Simulation summary

Compound; Symmetry; Case; Functional; Remark; Formation energy [eV atom⁻¹]
W₆NbTa; Imm2, orthorhombic; -; BEEF-vdW; doubtful: it includes the strain energy of another functional's geometry; -0.1
spinel Rh₂FeS₄; -; -; MACE-MPA-0 (machine-learned potential); -; -0.4
InY₄Se₃; I4/mmm, tetragonal; -; BEEF-vdW; doubtful: it includes the strain energy of another functional's geometry; -1.4
InCuAu; I4/mmm, tetragonal; -; HSE06; doubtful: it includes the strain energy of another functional's geometry; -0.2
Cu₄YP₂; P4₂/mnm, tetragonal; -; PET-OMat-S (machine-learned potential); -; -0.6
Al₂In₂SSe₃; Pm, monoclinic; -; PBEsol+D3(BJ); -; -0.6
Ni₃Mg; P4̄m2, tetragonal; -; PBEsol; -; -0.1
FeCaPN; P4/nmm, tetragonal; -; vdW-DF-cx; doubtful: it includes the strain energy of another functional's geometry; -1.2
Ag₂Pd₅Sc; I4/mmm, tetragonal; -; WC; doubtful: it includes the strain energy of another functional's geometry; -0.5
IrRhNi2Al4; P4/mmm; -; PBEsol; -; -0.8
Zn₄Ir₂Ru₂ScMg₃; Cm, monoclinic; -; SOGGA; doubtful: it includes the strain energy of another functional's geometry; -0.2
Ga₂Cu₃Y; P6₃/mmc, hexagonal; -; PBEsol; -; -0.4
Ge₃Si₅; I4̄2m, tetragonal; -; OFR2; doubtful: it includes the strain energy of another functional's geometry; 0.0
InTiMg₄; Amm2, orthorhombic; -; r2SCAN; -; 0.0
Au5Al; P-62m; -; HSE06; doubtful: it includes the strain energy of another functional's geometry; -0.1
Bi₅Sb₃O₁₄; P1̄, triclinic; -; PBEsol; -; -1.3
Sc₂Se₃; R3̄m, rhombohedral; -; vdW-DF; doubtful: it includes the strain energy of another functional's geometry; -1.8
InBiSe₃; Pnma, orthorhombic; -; BLYP; doubtful: it includes the strain energy of another functional's geometry; -0.4
CuFeHf₂; P4/mmm, tetragonal; -; LDA; doubtful: it includes the strain energy of another functional's geometry; -0.3
MoSnSe₃Te; Pm, monoclinic; two-dimensional (2D) nanosheet, 1 layer; rev-vdW-DF2; -; -0.1
SnPd₅Se₂; I4/mmm, tetragonal; two-dimensional (2D) nanosheet, 1 layer; rVV10; -; -0.3
InSeO3F; P21/m; -; HSE06; -; -1.4
AgK₄Cl₅; I4, tetragonal; -; PET-OMAD-S (machine-learned potential); -; -1.7
Ga₃Pd; Cmcm, orthorhombic; -; PBEsol; -; -0.4
Fe₄Sc₂SiGeC₂; Amm2, orthorhombic; -; BLYP; doubtful: it includes the strain energy of another functional's geometry; -0.4
Pb5S2Se3; Immm; -; PBEsol; -; -0.5
Pt₃Ge₂Si₂; C2/m, monoclinic; -; r2SCAN+SOC; doubtful: it includes the strain energy of another functional's geometry; -0.5
Hg4S2SeTe; Amm2; -; r2SCAN; -; -0.2
Au₂Sr₄N; I4/mmm, tetragonal; -; r2SCAN+SOC; doubtful: it includes the strain energy of another functional's geometry; -0.7
Sn₃Ti₂Se₁₀; C2/m, monoclinic; two-dimensional (2D) nanosheet, 1 layer; MS1; doubtful: it includes the strain energy of another functional's geometry; -0.6
Sc₂Zr₆Si; Immm, orthorhombic; -; MACE-MPA-0 (machine-learned potential); -; -0.1
Co₄Ru₃NiSi₃Ge; Pm, monoclinic; -; r2SCAN; -; -0.3